crystal; system; functional; remark; result
(001)-oriented SrMoO3/P4mm-KNbO3/SrMoO3 heterostructure with SrO-terminated electrodes under short-circuit boundary conditions; 17 cation planes thick, ending in NbO2, cubic perovskite SrMoO3 strained to fit the film, abrupt single-domain model, planes counted from the interface that the polarization points away from; r2SCAN+rVV10; not checked against measurements; "layer-resolved out-of-plane cation–anion polar shift (cation layer 1) 0.20 Å; layer-resolved out-of-plane cation–anion polar shift (cation layer 2) 0.12 Å; layer-resolved out-of-plane cation–anion polar shift (cation layer 3) 0.15 Å; layer-resolved out-of-plane cation–anion polar shift (cation layer 4) 0.09 Å; layer-resolved out-of-plane cation–anion polar shift (cation layer 5) 0.13 Å; layer-resolved out-of-plane cation–anion polar shift (cation layer 6) 0.08 Å"
gas-phase reaction RhF6 + HI → RhF5I + HF; -; r2SCAN-D4//ωB97X-D3(BJ); "the same calculation in ωB97M-V missed its lab check on transition metals' reaction enthalpies; spin-contaminated; a ground state's spin is unsure"; enthalpy change of the reaction at 298 K -81.8 kJ mol⁻¹